Simulation summary

compound, symmetry, case, functional, remark, result
Cd5S4Se, Cm, +3% uniaxial strain along [010], PET-OMat-S (machine-learned potential), -, "strain energy per atom 3.585 meV per atom; σ (uniaxial, tension positive) 1.418 GPa"
Ca1 Mn1 Pt1 Si2, No. 119, -, PBEsol+SOC, -, N(E) within ~0.2 eV of EF 0.738 states/eV per atom; highest spin magnetic moment among all atomic sites 2.720 μ_B; maximum absolute site-resolved orbital moment m_orb 0.010 μ_B
K4 Pt2 S2 Se1 Te1, No. 8, -, r²SCAN, -, volume 27.1 A^3/atom
C2 Ge1 Mg3 N6, No. 12, -, r2SCAN50, -, computed VBM–CBM gap 6.34 eV
Ni3Pd, I4/mmm, on the lattice of Pt3Pd, r²SCAN, without LO-TO splitting, top zone-centre optical mode 131 cm-1
Ge2S3Se, Pm, -, B1WC, -, computed lowest direct bandgap 1.163 eV
Heusler TiRu₂Sn, -, -, PET-OMat-S (machine-learned potential), -, volume 15.6 A^3/atom
S1 Te4 Zn5, No. 160, -, PET-MAD-S 1.6 (machine-learned potential), -, volume 26.7 A^3/atom
Cd3 Mg1 S4, No. 38, -, r²SCAN, -, calculated density 4.118 g/cm^3; average distance from each atom to its closest neighbor 2.499 Å; a 4.122 Å; lattice constant b 8.238 Å; unit cell dimension c 11.63 Å; ⟨d⟩ from the Mg site to its 4 NNs 2.467 Å
tetragonal scheelite LuNbO₄, -, -0.5% (001) biaxial strain, r²SCAN, -, lowest zone-centre optic mode frequency (negative when imaginary) 103.7 cm-1; ⟨ε∞⟩ 4.601; orientationally averaged refractive index in the long-wavelength limit 2.145; refractive index difference ne − no -0.073
Al1 O6 Sr2 Ta1, No. 12, -, TASK, -, computed lowest direct bandgap 4.763 eV
Pt1 S3 Te1 V1, No. 156, -, rVV10, -, total magnetic moment per atom 0.19 Bohr magnetons per atom